Within HSE06 ΔSCF, an O atom (bonded to 3 Si at 1.76 to 1.79 Å; 2.4 Å from the defect's centre; 1.3 Å into the amorphous SiO2 from the interface at the N face (000-1) of GaN) at an O vacancy (charge +2; 2.7 Å into the amorphous SiO2 from the interface at the N face (000-1) of GaN) in a stack of SiO2 on the polar faces of GaN (remark: atoms' shifts narrowly missed their lab check; one small model of the interface) is found to have an O 1s chemical shift relative to the same atom in the absence of the defect of 2.83 eV.
A surface O atom (bonded to H and La, and to Hf of the adsorbate; donating an H bond to O; 0.2 Å above the adsorbate-free surface's top heavy atom) beside the adsorbed product of the step O-Hf(C5H5)(NMe2)2* + H2O → O-Hf(C5H5)(NMe2)(OH)* + HNMe2 (earlier: HfCp(NMe2)3 binds at O-H and loses NMe2 as HNMe2) on hydroxylated hexagonal La₂O₃(0001) surface at a coverage of 10.0 OH nm⁻² (adsorbed at a surface density of 0.83 × 10¹⁴ per cm²) was studied in HSE06 ΔSCF on r²SCAN+rVV10 geometries (remark: its lab check passed, but had no case like this; one of several forms of this termination; the surface is metastable, as it has a lower form; the substrate's O line converged slowly; the product may have lower forms; a little less sure, as it converged slowly), where its binding energy offset of the oxygen 1s photoemission peak from the substrate's own peak equals 2.42 eV.
Si_Ge–F_O in quartz-type GeO₂ (charge +1, atom: O with 1 Si at 1.62 Å and 1 Ge at 1.74 Å, 1.6 Å from the defect) was studied in HSE06 ΔSCF on r²SCAN geometries (remark: such values missed their lab check), where its O 1s core-level shift relative to the perfect crystal equals 0.64 eV.
Within r²SCAN ΔSCF, an O atom (neighbours Zn at 1.94 Å (which has 4 O), Zn at 1.95 Å (4 O), Zn at 2.06 Å (4 O), In at 2.07 Å (5 O)) in amorphous In-Zn oxide (In:Zn = 1:2) (defect-free, quenched sample 6) (remark: not checked against measurements; a learned potential made the glass) is found to have an O 1s core-level binding energy shift relative to the O average in the defect-free film of 0.17 eV.
Within LAK ΔSCF on r²SCAN geometries, an O atom (of a hydroxyl; neighbours Zn at 2.08 Å (which has 4 O), In at 2.17 Å (6 O), Zn at 2.21 Å (6 O); H at 0.972 Å; 0.97 Å from the defect) at interstitial H (charge +1; as a hydroxyl; nearest metals Zn at 2.5 Å, In at 2.6 Å, Zn at 2.7 Å, Ga at 2.9 Å and Zn at 2.9 Å) in amorphous 2:1:1 indium-gallium-zinc oxide (remark: a learned potential made the glass; includes a lasting rearrangement of the glass; without the cell's charged background, about 0.2 eV higher per unit of positive charge) is found to have an O 1s core-level binding energy shift relative to the O average in the defect-free film of 1.97 eV.
An O atom (bonded to 1 Ga at 1.80 Å, 1 Hf at 1.98 Å and 1 In at 2.23 Å; 2.2 Å from the defect's centre; 0.8 Å into the amorphous InGaZnO4 from the interface) at an O vacancy (charge +2; 0.9 Å into the amorphous InGaZnO4 from the interface) in a stack of a-HfO₂ on a-InGaZnO₄ was studied in PBEsol ΔSCF on HSE06 geometries (remark: atoms' shifts narrowly missed their lab check; one small model of the interface; includes a wider rearrangement of the stack), where its O 1s core-electron binding energy shift (ΔCEBE), zeroed at the interior average of the amorphous InGaZnO₄ film without the defect equals 0.19 eV, its initial-state part of ΔEB(O 1s) w.r.t. the mean EB of interior sites in amorphous InGaZnO₄ with the defect absent equals 0.01 eV and its screening contribution to the O 1s binding-energy shift with respect to the average inside the a-InGaZnO₄ without the defect equals 0.18 eV.
Within r²SCAN ΔSCF, an O atom (neighbours Ga at 1.85 Å (which has 4 O), Ga at 1.85 Å (4 O), Zn at 2.02 Å (4 O)) in amorphous Ga-Zn-O with Ga:Zn = 2:1 (no defects, quench #4) (remark: not checked against measurements; a learned potential made the glass) is found to have an O 1s core-level binding energy shift relative to the O average in the defect-free film of -0.02 eV.
Within PBEsol ΔSCF on r²SCAN geometries, an O atom (bonded to 4 Hf at 2.12 to 2.21 Å; 2.6 Å from the defect's centre; 4.2 Å into the monoclinic HfO2(010) from the electrode's outer plane) at N on O's site (4.5 Å into the monoclinic HfO2(010) from the electrode's outer plane) in a stack of Mo(110)/m-HfO₂(010)/Mo(110) stack with 5.6 extra O atoms per nm² (remark: atoms' shifts narrowly missed their lab check; one small model of the interface; the shift's zero is unsure by a few tenths of an eV) is found to have an O 1s binding energy minus its mean over atoms 3 to 5.5 Å from the metal in monoclinic HfO₂(010) without the defect of 0.13 eV, an initial-state part of the O 1s XPS chemical shift, measured from the mean line position 3–5.5 Å away from the metal in (010)-oriented monoclinic HfO₂ with the defect absent of 0.10 eV and a screening part of the O 1s XPS chemical shift, measured from the mean line position 3–5.5 Å away from the metal in (010)-oriented monoclinic HfO₂ with the defect absent of 0.03 eV.
Within LAK ΔSCF on r²SCAN geometries, an O atom (of a hydroxyl; neighbours In at 2.18 Å (which has 5 O), In at 2.18 Å (6 O), In at 2.39 Å (6 O); H at 0.976 Å; 0.98 Å from the defect) at interstitial H (charge +1; as a hydroxyl; nearest metals In at 2.5 Å, In at 2.6 Å, In at 2.7 Å, Ga at 2.8 Å and Ga at 2.8 Å) in amorphous In-Ga-O with In:Ga = 1:1 (remark: a learned potential made the glass; includes a lasting rearrangement of the glass; without the cell's charged background, about 0.2 eV higher per unit of positive charge) is found to have an O 1s core-level binding energy shift relative to the O average in the defect-free film of 1.81 eV.
Hᵢ–Ca_Al in alpha-Al₂O₃ (charge 0, atom: O with 1 H at 0.98 Å, 3 Al at 1.91 to 2.14 Å and 1 Ca at 2.37 Å, 1.0 Å from the defect) was studied in PBEsol ΔSCF on r²SCAN geometries (remark: such values missed their lab check), where its O 1s core-level shift relative to the perfect crystal equals 1.79 eV.
An O atom (bonded to 2 Hf at 1.91 to 1.97 Å with an angle of 122°; 2.3 Å from the defect's centre; 1.2 Å into the amorphous HfO2 from the interface) at an O vacancy (charge +2; 3.1 Å into the amorphous HfO2 from the interface) in a stack of a-HfO₂-coated MoS₂ monolayer was studied in r²SCAN ΔSCF on HSE06+D3(BJ) geometries (remark: atoms' shifts narrowly missed their lab check; one small model of the interface), where its O 1s core-electron binding energy shift (ΔCEBE), zeroed at the interior average of the amorphous HfO₂ film without the defect equals -0.03 eV.
An O atom (neighbours Ga at 1.86 Å (which has 4 O), In at 2.03 Å (5 O), In at 2.10 Å (6 O)) in amorphous 10:1:1 indium-gallium-zinc oxide (no defects, quench #7) was studied in r²SCAN ΔSCF (remark: not checked against measurements; a learned potential made the glass), where its O 1s core-level binding energy shift relative to the O average in the defect-free film equals 0.18 eV.
Within PBEsol ΔSCF on HSE06 geometries, an O atom (bonded to 1 H at 0.97 Å and 2 Si at 1.74 to 1.75 Å; bonded to the added H; 3.3 Å into the amorphous SiO2 from the interface) at interstitial H (charge +1; 3.1 Å into the amorphous SiO2 from the interface) in a stack of SiO₂/4H-SiC(11-20) system with nitrogen incorporation (remark: atoms' shifts narrowly missed their lab check; one small model of the interface) is found to have an O 1s chemical shift relative to the same atom in the absence of the defect of 4.00 eV, a contribution of initial-state effects to the oxygen 1s XPS shift compared with the same atom without the defect of 3.79 eV and a final-state contribution to the O 1s core-level shift relative to the same atom without the defect of 0.21 eV.
Within r²SCAN ΔSCF on r²SCAN+rVV10 geometries, an O atom (in C4H10AlO; bonded to C and Al, and to Ir of the surface) of the adsorbed product of the step AlMe2(OiPr) → AlMe(OiPr)* + Me* on bare Ir(111) (coverage 0.98 per nm²) (remark: not checked against measurements; the product may have lower forms) is found to have a core-level O 1s binding-energy shift (relative to O bonded to C and Al in gaseous AlMe2(OiPr), after adding the adsorbate-free surface's work function) of -0.30 eV, an initial-state part of the O 1s shift (relative to O bonded to C and Al in gaseous AlMe2(OiPr), after adding the adsorbate-free surface's work function) of 2.54 eV and a final-state (screening) part of the O 1s shift (relative to O bonded to C and Al in gaseous AlMe2(OiPr), after adding the adsorbate-free surface's work function) of -2.84 eV.
Si_Hf–Si_Hf in baddeleyite-type HfO₂ (charge -2, atom: O with 1 Si at 1.66 Å and 2 Hf at 2.30 to 2.39 Å, 1.7 Å from the defect) was studied in HSE06 ΔSCF on r²SCAN geometries (remark: such values missed their lab check), where its O 1s binding energy shift with respect to the corresponding site in the pristine bulk equals -0.57 eV and its ΔEB(O 1s) relative to the perfect-crystal O site average equals -0.31 eV.
Within r²SCAN ΔSCF on HSE06 geometries, an O atom (bonded to 2 Si at 1.64 to 1.65 Å with an angle of 142°; 2.3 Å from the defect's centre; 0.1 Å into the Si from the interface) at a regular Si-Si bond with added O (charge 0; 1.5 Å into the Si from the interface) in a stack of SiO₂/Si(001) stack (structure 3) (remark: atoms' shifts narrowly missed their lab check; one small model of the interface) is found to have an O 1s chemical shift relative to the same atom in the absence of the defect of 0.32 eV.
An O atom (bonded to 3 Al at 1.76 to 1.86 Å; 3.8 Å from the defect's centre; 4.6 Å into the amorphous Al2O3 from the interface) at an O vacancy with added 2 F (charge 0; 2.3 Å into the amorphous Al2O3 from the interface) in a stack of a-Al₂O₃ on a-InGaZnO₄ was studied in HSE06 ΔSCF (remark: atoms' shifts narrowly missed their lab check; one small model of the interface), where its O 1s core-electron binding energy shift (ΔCEBE), zeroed at the interior average of the amorphous Al₂O₃ film without the defect equals -0.11 eV.
Within r²SCAN ΔSCF, Zr_Y–Al_Y in C-type Y₂O₃ (charge -1, on the Y site with 6 O at 2.25 to 2.33 Å, atom: O with 1 Al at 1.86 Å, 1 Zr at 2.23 Å and 2 Y at 2.34 to 2.45 Å, 1.9 Å from the defect) (remark: such values missed their lab check) is found to have an O 1s core-level shift relative to the perfect crystal of 0.12 eV, an initial-state contribution to the O 1s core-level shift relative to the perfect crystal of 0.20 eV and a final-state term of the O 1s CLS (referenced to the defect-free bulk) of -0.08 eV.
Within r²SCAN ΔSCF, an O atom (neighbours Ga at 1.91 Å (which has 5 O), Ga at 1.91 Å (5 O), In at 2.20 Å (5 O); 3.59 Å from the defect) at an O vacancy with one H 3.6 Å away (charge -1; as H on metal; the missing O was bonded to 2 In and 1 Ga; the metals nearest to the vacant site are Zn at 1.5 Å, In at 1.9 Å, Zn at 2.1 Å, Zn at 2.6 Å and Ga at 3.0 Å) in a-InGaZnO₄ obtained at a quenching rate of 270 K ps⁻¹ (remark: not checked against measurements; a learned potential made the glass; metals trap two of the electrons, and in HSE06 such forms are almost never as stable as charge +1; includes a lasting rearrangement of the glass; without the cell's charged background, about 0.2 eV higher per unit of positive charge) is found to have an O 1s core-level binding energy shift relative to the O average in the defect-free film of -0.24 eV.
An O atom (of a hydroxyl; neighbours Ga at 1.89 Å (which has 4 O), Ga at 1.92 Å (4 O); H at 0.982 Å; 0.98 Å from the defect) at interstitial H (charge +1; as a hydroxyl; nearest metals Ga at 2.4 Å, Ga at 2.5 Å, Ga at 2.6 Å, Zn at 2.9 Å and Zn at 3.1 Å) in amorphous Ga-Zn oxide (Ga:Zn = 1:1) was studied in LAK ΔSCF on r²SCAN geometries (remark: a learned potential made the glass; includes a lasting rearrangement of the glass; without the cell's charged background, about 0.2 eV higher per unit of positive charge), where its O 1s core-level binding energy shift relative to the O average in the defect-free film equals 2.01 eV.
An O atom (neighbours Zn at 1.97 Å (which has 4 O), Ga at 2.02 Å (5 O), Zn at 2.10 Å (5 O), In at 2.16 Å (6 O)) in amorphous 1:3:6 indium-gallium-zinc oxide (no defects, quench #5) was studied in r²SCAN ΔSCF (remark: not checked against measurements; a learned potential made the glass), where its O 1s core-level binding energy shift relative to the O average in the defect-free film equals -0.48 eV.
An O atom (bonded to C, and to Ru of the surface; accepting an H bond from O) of intact adsorbed 2,2,6,6-tetramethyl-3,5-heptanedione (enol) on Ru(0001)-p(2×2)-O (θ = 1/4, hcp sites) (adsorbed at a surface density of 0.57 × 10¹⁴ per cm²) was studied in r²SCAN ΔSCF on r²SCAN+rVV10 geometries (remark: not checked against measurements), where its core-level O 1s binding-energy shift (relative to O bonded to C in gaseous Hthd, after adding the adsorbate-free surface's work function) equals -0.47 eV, its initial-state part of the O 1s shift (relative to O bonded to C in gaseous Hthd, after adding the adsorbate-free surface's work function) equals 1.80 eV and its final-state (screening) part of the O 1s shift (relative to O bonded to C in gaseous Hthd, after adding the adsorbate-free surface's work function) equals -2.27 eV.
An O atom (bonded to 3 Hf at 2.02 to 2.28 Å; 5.2 Å from the defect's centre; 3.2 Å into the amorphous HfO2 from the SiO2/HfO2 interface nearest the channel's lower face) at interstitial H (charge +1; 5.2 Å into the amorphous HfO2 from the SiO2/HfO2 interface nearest the channel's lower face) in a stack of (110) silicon with HfO₂ over an interlayer of SiO₂ was studied in PBEsol ΔSCF on HSE06 geometries (remark: atoms' shifts narrowly missed their lab check; one small model of the interface; includes a wider rearrangement of the stack; a final state kept from drawing electrons into an empty level), where its O 1s chemical shift relative to the same atom in the absence of the defect equals 1.35 eV, its contribution of initial-state effects to the oxygen 1s XPS shift compared with the same atom without the defect equals 1.37 eV and its final-state contribution to the O 1s core-level shift relative to the same atom without the defect equals -0.02 eV.
Within PBEsol ΔSCF on r²SCAN geometries, Hᵢ–Sc_Hf in ZrHfO₄ (space group Pc, monoclinic) (polar orthorhombic phase, Hf and Zr in alternate (001) planes, charge -2, atom: O with 2 Zr at 2.10 to 2.40 Å, 1 Sc at 2.14 Å, 1 Hf at 2.22 Å and 3 O at 2.49 to 2.55 Å, 2.1 Å from the defect) (remark: such values missed their lab check) is found to have an O 1s binding energy shift with respect to the corresponding site in the pristine bulk of -0.49 eV and a ΔEB(O 1s) relative to the perfect-crystal O site average of -0.72 eV.